crystal, space group, case, method, remark, result
C₃Y₄ (110) surface, "I-43d, No. 220", "outermost layer a half-occupied layer of C, subsurface C and Y, from the bulk band edges", r2SCAN, -, electron affinity χ 2.64 eV
B2 cobalt aluminide, -, barium dissolved at low concentration, r2SCAN, it replaces Al; with a chemical potential of -1.07 eV for the replaced atom, heat of solution with respect to the pure elemental solute 7.12 eV